At the r²SCAN level, the Mn-Co compound MnCo [P-3m1] shows a N(E) within ~0.2 eV of EF of 1.455 states/eV per atom and a mean Fermi velocity ⟨vF⟩ of 2.459 10⁵ m/s.

According to r²SCAN, the Cr-Ni compound CrNi3 [P4/mmm] has an a-axis lattice constant of 2.424 Å and a lattice constant c of 7.180 Å.

At the HSE level, the (100) face of Ag-Cu-Al compound AgCu2Al4 [I4mm] (5.5 Å film) shows a calculated VBM–CBM gap of 0.0 eV.

At the PET-MAD-S 1.6 (machine-learned potential) level, the (010) face of Ca3YZr2N6 (calcium yttrium zirconium nitride) [C2/m] (5.0 Å film) shows a surface energy γ of 2.5 J m⁻².

At the GGA-PBEsol level, cesium silver iron chloride double perovskite (remark: not the ground state; without LO-TO splitting) shows a highest phonon wavenumber at q = 0 (without LO–TO splitting) of 281 cm⁻¹.

According to r²SCAN, the (10-10) face of Y3Sb2S [P-3m1] (14.4 Å film) has a nearest-neighbor distance averaged over all atoms of 2.870 Å, a film thickness (nucleus to nucleus) of 13.67 Å and a minimum interatomic distance of 2.624 Å.

According to DFT-LDA, TaMnTe2 (tantalum manganese telluride) [P21/c] has a N(E) within ~0.4 eV of EF of 0.765 states/eV per atom.

According to HSE, the (010) face of Ba2PdPH [P21/m] (6.6 Å film) has a film thickness (nucleus to nucleus) of 4.735 Å and a minimum interatomic distance of 1.666 Å.

According to HSE, the (001) face of Mo2VO6 (molybdenum vanadium oxide) [P42/mnm] (4.2 Å film) has a net spin moment of 0.3 μ_B/atom.

According to r²SCAN+SOC, Nb3Si5C8 [P3m1] has a N(E) within ~0.4 eV of EF of 0.326 states/eV per atom.

According to HSE, a N atom occupying an O lattice site (NO) in ordered Mg0.25Cd0.25Zn0.5O [I-4] (1 in 16) has a calculated largest energy gap near the Fermi level of 1.663 eV, a calculated ε(lowest unoccupied) − ε(highest occupied) of 1.663 eV, a total magnetization of the cell of 1 μB and a max. atomic spin moment ms of 0.635 μB.

At the HSE level, TiVMo2N4 [P3m1] shows a N(E) within ~0.2 eV of EF of 0.364 states/eV per atom.

According to GGA-PBEsol, Ba2SrB2O6 [C2/m] (remark: without LO-TO splitting) has a highest phonon wavenumber at q = 0 (without LO–TO splitting) of 1219 cm⁻¹.

According to GGA-PBEsol, the (001) face of Fe-Pt-Ni compound Fe6Pt5Ni [Immm] (16.9 Å film) has a net spin moment of 1.7 μ_B/atom.

At the GGA-PBEsol level, BaMg2Zn2Ge2 [R-3m] shows a compression modulus of 48 GPa.

According to EV93, the (11-20) face of scandium(III) telluride [R-3] (14.1 Å film) has an electron affinity (EA) of 4.5 eV.